Calculated properties

Calculations on PuBrCl (P3m1, No. 156) with r²SCAN+rVV10 yield an absorption cross section per particle volume (C_abs/V) for a small sphere immersed in water, 400 to 700 nm of 13 μm²/μm³ and an absorption cross section per particle volume (C_abs/V) for a small sphere immersed in water, 700 to 1350 nm of 16 μm²/μm³.
With DFT-r2SCAN, we obtain for CaCoNiAs2 (I-4m2, No. 119) an absorption cross section per particle volume (C_abs/V) for a small sphere immersed in water, 400 to 700 nm of 23 μm²/μm³ and an absorption cross section per particle volume (C_abs/V) for a small sphere immersed in water, 700 to 1350 nm of 6.2 μm²/μm³.
Calculations on Y2Pd2Si3 (Cmcm, No. 63) with DFT-r2SCAN yield an absorption cross section per particle volume (C_abs/V) for a small sphere immersed in water, 400 to 700 nm of 14 μm²/μm³ and an absorption cross section per particle volume (C_abs/V) for a small sphere immersed in water, 700 to 1350 nm of 5.4 μm²/μm³.
With DFT-r2SCAN, we obtain for CaNi2H6 (P6/mmm) an absorption cross section per particle volume (C_abs/V) for a small sphere immersed in water, 400 to 700 nm of 18 μm²/μm³ and an absorption cross section per particle volume (C_abs/V) for a small sphere immersed in water, 700 to 1350 nm of 18 μm²/μm³.